Ca3AsF3 (P21/m) / GGA-PBEsol / volume per atom 21.0 Å^3/atom
Mg₃SnO (Pm3̄m) / r²SCAN0 / volume per atom 16.2 Å^3/atom